- Na2HgO2 (I4/mmm), under uniaxial strain of -1.5% in the [100] direction, other dimensions fixed: PBEsol+D3 theoretical direct band gap 1.631 eV
- ScCu2GaO4 (P-3m1), at 4 GPa: PET-OMat-S+D3(BJ) (machine-learned potential) V/N 12 Å^3/atom
- LaSbAs (P-6m2): WC DOS near EF (about ±0.2 eV) 0.659 states/eV per atom
- K2ZnGeCl6 (R3), under biaxial strain of +1.5% in the (10-10) plane: GLLB-SC theoretical direct band gap 6.277 eV